We ran r2SCAN+rVV10 on I-adsorbed Cu(100) (θ = 3.9 I/nm², initially adsorbate-free surface) (1.01 nm² slab cell) (remark: from a provisional projection) and found that its I-Cu ICOHP (avg.), added I attached to 4 Cu is -0.97 eV and its mean BO(I–Cu) by ICOBI, added I bonded to 4 Cu is 0.16.